DFT results

## Pb2ZnSnTe4 (space group P4mm)
r2SCAN meta-GGA results
remark: without LO-TO splitting
highest phonon wavenumber at q = 0 (without LO–TO splitting): 139 cm⁻¹

## LiKSO4 (space group I-4)
r2SCAN+D3(BJ) results
remark: without LO-TO splitting
highest phonon wavenumber at q = 0 (without LO–TO splitting): 1131 cm⁻¹

## WC2 (space group R-3m)
GGA-PBEsol results
remark: without LO-TO splitting
highest phonon wavenumber at q = 0 (without LO–TO splitting): 876 cm⁻¹

## YGa3 (space group Pm-3m)
PET-OMAD-S (machine-learned potential) results
remark: without LO-TO splitting
highest phonon wavenumber at q = 0 (without LO–TO splitting): 203 cm⁻¹

## Sr2Sb2O2S3 (space group C2/m), +2.4% (001) biaxial strain, out-of-plane dimension fixed
GGA-PBEsol results
remark: without LO-TO splitting
highest phonon wavenumber at q = 0 (without LO–TO splitting): 614 cm⁻¹

## FePt2Ni (space group P4/mmm)
EAM (force field) results
remark: without LO-TO splitting
highest phonon wavenumber at q = 0 (without LO–TO splitting): 240 cm⁻¹

## LaPtBi2 (space group P4/nmm)
SevenNet-l3i5 (machine-learned potential) results
remark: without LO-TO splitting
highest phonon wavenumber at q = 0 (without LO–TO splitting): 111 cm⁻¹

## CaTiF6 (space group Fm-3m), +2% [110] uniaxial strain, lateral dimensions fixed
r2SCAN meta-GGA results
remark: without LO-TO splitting
highest phonon wavenumber at q = 0 (without LO–TO splitting): 641 cm⁻¹